First-principles data

Q: What does r²SCAN give for the (10-14) facet of L11 AgSbTe2?
A: The surface energy per unit area is 0.24 J/m^2.

Q: What does r²SCAN give for the (001) facet of AgMg2Pd (P4/mmm)?
A: The surface energy per unit area is 1.02 J/m^2.

Task: estimate the r2SCAN+rVV10 result for the (123) facet of AgCuHgSe4Sn (I-4).
Answer: surface energy per unit area 0.52 J/m^2

Q: What does r2SCAN+rVV10 give for the (110) surface of KAlTe2 (C2/c) (remark: perhaps lowered by a distortion)?
A: The surface energy per unit area is 0.36 J/m^2.

Q: What does r²SCAN give for the (010) facet of Ba16Cu31InO32 (C2/m) (remark: may be polar)?
A: The surface energy per unit area is 0.65 J/m^2.

Task: estimate the r²SCAN result for the (101) facet of Ca2MnO7Si2 (P-421m).
Answer: surface energy per unit area 1.08 J/m^2

Q: What does r²SCAN give for the (120) facet of Li2NiO4Si (Pmn21)?
A: The surface energy per unit area is 0.71 J/m^2.

Q: What does r²SCAN give for the (301) surface of rutile TiO2 (P42/mnm)?
A: The surface energy per unit area is 1.09 J/m^2.
In the lab, TiO2 (rutile, P42/mnm) shows a mean surface energy of 2.2 J/m² (anhydrous surface).

Q: What does r2SCAN+rVV10 give for the (20-1) facet of Ga7La3Ni4 (C2/m) (no spin) (remark: perhaps lowered by a distortion)?
A: The surface energy per unit area is 1.19 J/m^2.

Q: What does r²SCAN give for the (110) facet of Ni27ScSi26 (Pm-3m) (no spin)?
A: The surface energy per unit area is 0.56 J/m^2.

Q: What does r²SCAN give for the (010) surface of PbCu2HgSeS3 (Cm)?
A: The surface energy per unit area is 0.28 J/m^2.

Q: What does r²SCAN give for the (101) surface of PrRhAl (Pnma)?
A: The surface energy per unit area is 1.06 J/m^2.